amorphous InGaZnO$_{4}$ (a-InGaZnO$_{4}$), O atom (bonded to 2 In and 1 Ga at 1.93 to 2.20 Å), pristine, quenched model 4 by LAK on r2SCAN geometries (remark: such values missed their lab check; a learned potential made the glass) => ¹⁷O quadrupole coupling C_Q (eQV_zz/h) 4.17 MHz
amorphous gallium zinc oxide with an atomic Ga:Zn ratio of 1:2, O atom (bonded to 2 Ga and 2 Zn; to 2 Ga and 1 Zn without the defect; 3.73 Å from the defect) at interstitial H (charge +1; as a hydroxyl; nearest metals Zn at 2.5 Å, Zn at 2.5 Å, Zn at 2.5 Å, Zn at 2.9 Å and Ga at 2.9 Å) by DFT (r2SCAN) (remark: such values missed their lab check; a learned potential made the glass; the sign means little, as η is near 1) => ¹⁷O quadrupole coupling C_Q (eQV_zz/h) -1.69 MHz, quadrupole asymmetry parameter η 0.90